- Rb2PdPtO4 in No. 38, biaxially strained by -2.4% in the (100) plane: SevenNet-0 (machine-learned potential) mean atomic volume 22 Å^3/atom
- NiB4 in No. 166: hybrid DFT (HSE06) lowest zone-center optical phonon frequency (negative if imaginary) 286.0 cm-1
- Mn6C2O in P-421m: DFT-PBEsol lowest zone-center optical phonon frequency (negative if imaginary) -74.77 cm-1
- PtCo4Ni in No. 156: MS-PBEl (remark: doubtful: it includes the strain energy of another functional's geometry) ΔEf 0.0 eV/atom
- Re3Pt12Cu in No. 123: DFT (r2SCAN) c33 373.7 GPa, c44 125.0 GPa, Voigt-Reuss-Hill Poisson ratio ν_VRH 0.343, longitudinal wave speed cL in a polycrystal 4.511 km s⁻¹, polycrystalline shear wave velocity 2.207 km s⁻¹, θD from elastic constants 300.0 K
- Fe4RhPd2Ni in P4/mmm: MACE-MPA-0 (machine-learned potential) ΔEf 0.0 eV/atom
- HfTi2Cr2N5 in No. 160, 30% unlike-species pairs, R3m ordering: DFT-PBEsol (remark: not the ground state) mean atomic volume 9 Å^3/atom
- BaLaTi2O6 in No. 123: MACE-MPA-0 (machine-learned potential) mean atomic volume 13 Å^3/atom
- PtSeO4 in Cmcm, at 7.5 GPa: r2SCAN+rVV10 mean atomic volume 11 Å^3/atom
- La2YNi9 in R-3m: OFR2 average DOS within approximately ±0.4 eV of the Fermi level 0.982 states/eV per atom
- ZrMn2Pd9 in P4/mmm, +2.4% uniaxial strain along [100], other dimensions held: DFT-PBEsol mean NN distance 2.738 Å, minimum first-shell coordination distance d_min of Pd 2.700 Å, d_max from Pd to its first coordination shell 2.822 Å
- CAtN in R3m: PET-MAD-S 1.6+D3(BJ) (machine-learned potential) bulk modulus 22 GPa